DFT results

Compound	System	Method	Remark	Ionization potential [eV]
1T-SnSSe	sheet, 4L	DFT-PBEsol	doubtful	6.36